Calculated properties

| Compound | System | Functional | Shortest Ru–N(amine) bond length [Å] | Longest Ru–amine N bond length [Å] | r(Ru–O_water) [Å] |
|---|---|---|---|---|---|
| aqueous [Ru(C2H8N2)2(H2O)2]²⁺ | octahedral, singlet, ligand bound by 4 amine N; ligand, in any protonation state: ethylenediamine | B3LYP-D4/C-PCM with no outer waters | 2.096 | 2.146 | 2.211 |